Calculated properties

ZnGeN2 [P3m1, no. 156]; PBE; lattice constant a: 3.214 Å; unit-cell parameter c: 5.358 Å; theoretical density: 5.751 g cm⁻³; mean nearest-neighbor separation: 1.893 Å
Co [Fd-3m]; PBEsol; lattice constant a: 6.403 Å; theoretical density: 8.945 g cm⁻³; mean nearest-neighbor separation: 2.394 Å [observed: Co (α): density = 8.9 g/cm³ (293 K)]